Computed values

| compound | symmetry | system | functional | remark | result |
|---|---|---|---|---|---|
| diamond cubic Si | - | C interstitial adjacent to substitutional C, charge 0, D2d symmetry, local vibrational mode: the 2nd highest of 3, 2-fold degenerate | r2SCAN | the ground state's spin is unsure | harmonic isotopic shift Δν of the doubly labelled ¹³C₂ defect relative to the ¹²C₂ defect -23.6 cm⁻¹ |
| α-quartz SiO2 | P3221 | C on Si's site next to F on O's site, charge 0, C1 symmetry, local vibrational mode: the highest of 4, mainly a stretch of O-C | r2SCAN | its lab check passed, but had no case like this | Δω_harm (¹²C→¹³C at defect C) -14.8 cm⁻¹; Δω_harm (¹⁶O → ¹⁸O at an O site 1.35 Å from the defect C) -32.0 cm⁻¹ |
| 4H-SiC | - | H interstitial adjacent to antisite C on the Si sublattice, 4H polytype, charge 0, Cs symmetry, local vibrational mode: the 3rd highest of 5, a bend or wag of H across its bond to C | r2SCAN | - | Δω_harm (¹²C→¹³C at defect C) -0.9 cm⁻¹; Δν_harm (¹²C→¹³C, one C at 1.10 Å from defect H) -9.9 cm⁻¹ |
| baddeleyite (ZrO₂) | - | native O interstitial adjacent to a Ti substitutional on Zr, charge 0, C1 symmetry, local vibrational mode: the only one, mainly a stretch of O-O | r2SCAN | its lab check passed, but had no case like this; the structure may be metastable in r2SCAN | change in harmonic vibrational frequency upon ¹⁸O labeling of the ¹⁶O atom of the defect -25.2 cm⁻¹; harmonic ¹⁶O → ¹⁸O isotope shift for an O atom 1.47 Å from the defect O atom -24.4 cm⁻¹ |
| hexagonal GaN | - | O interstitial, charge 0, Cs symmetry, local vibrational mode: the 3rd highest of 3, in a phonon gap | r2SCAN | its lab check passed, but had no case like this | change in harmonic vibrational frequency upon ¹⁸O labeling of the ¹⁶O atom of the defect -7.5 cm⁻¹; isotopic shift in harmonic frequency on replacing ¹⁴N with ¹⁵N at a site 1.46 Å from the defect's O -5.8 cm⁻¹ |
| cubic BAs | - | H interstitial adjacent to a H interstitial, charge 0, C3v symmetry, local vibrational mode: the 3rd highest of 6, a bend or wag of H across its bond to B, 2-fold degenerate | r2SCAN | the cell may be too small | isotope shift of the harmonic frequency on replacing both H atoms of the defect with D -321.7 cm⁻¹; harmonic H/D frequency ratio with both H atoms of the defect replaced by D 1.393 |
| beta-Si₃N₄ | - | native N interstitial, charge -1, C1 symmetry, local vibrational mode: the highest of 2 found about its light atoms, in a phonon gap | r2SCAN | its lab check passed, but had no case like this; the structure may be metastable in r2SCAN; the defect has a further local mode, which wasn't calculated | change in harmonic vibrational frequency on ¹⁵N labelling of the ¹⁴N atom of the defect -8.1 cm⁻¹; ¹⁴N → ¹⁵N isotope shift of the harmonic frequency for an N atom 1.54 Å from the defect N atom -6.9 cm⁻¹ |
| monoclinic HfO2 | P21/c | C on O's site next to Zr on Hf's site, charge +4, at a 3-fold site of O, C1 symmetry, local vibrational mode: the 2nd highest of 3, mainly a stretch of O-C | r2SCAN | its lab check passed, but had no case like this | Δω_harm (¹²C→¹³C at defect C) -30.8 cm⁻¹; Δω_harm (¹⁶O → ¹⁸O at an O site 1.32 Å from the defect C) -17.6 cm⁻¹ |
| sapphire (Al₂O₃) | - | native O interstitial adjacent to a native O interstitial, charge 0, C2 symmetry, local vibrational mode: the 4th highest of 4 found about its light atoms, mostly of atoms other than the defect's O and O | r2SCAN | its lab check passed, but had no case like this; the structure may be metastable in r2SCAN; may lie within the host's longitudinal optical band | Δω_harm (¹⁶O → ¹⁸O at both defect O atoms) -1.8 cm⁻¹ |
| InGaZnO₄ | P2/m | H interstitial adjacent to a missing Ga atom, Ga and Zn ordered in rows, charge -2, Cs symmetry, local vibrational mode: the 2nd highest of 3, a bend or wag of H across its bond to O | r2SCAN | - | Δω_harm (¹⁶O → ¹⁸O at an O site 0.98 Å from the defect H) -2.1 cm⁻¹ |
| HfZrO4 | Pc | C on O's site next to Si on Hf's site, polar orthorhombic phase, Hf and Zr in alternate (001) planes, charge +4, at a 4-fold site of O, C1 symmetry, local vibrational mode: the 2nd highest of 5, mainly a stretch of O-C | r2SCAN | its lab check passed, but had no case like this | Δω_harm (¹²C→¹³C at defect C) -36.3 cm⁻¹; Δω_harm (¹⁶O → ¹⁸O at an O site 1.28 Å from the defect C) -23.4 cm⁻¹ |
| wurtzite ZnO | - | N substitutional on O, charge -1, C3v symmetry, local vibrational mode: the 2nd highest of 3, mainly a stretch of Zn-N | r2SCAN | its lab check passed, but had no case like this | change in harmonic vibrational frequency on ¹⁵N labelling of the ¹⁴N atom of the defect -16.9 cm⁻¹ |
| bixbyite In₂O₃ | - | N substitutional on O adjacent to a C substitutional on O, charge +3, C1 symmetry, local vibrational mode: the 4th highest of 7 | r2SCAN | its lab check passed, but had no case like this | change in harmonic vibrational frequency on ¹⁵N labelling of the ¹⁴N atom of the defect -2.7 cm⁻¹; Δω_harm (¹²C→¹³C at defect C) -21.9 cm⁻¹ |